DFT results

r2SCAN + spin-orbit coupling gives trigonal PtKIO6 in P312 a valence-band spin-splitting energy of 150 meV and a CB spin splitting of 160 meV.
r2SCAN predicts that tetragonal GaIrLaN in P4/nmm has a ρλ figure of merit along the worst transport axis of 42.9 ×10⁻¹⁶ Ω m².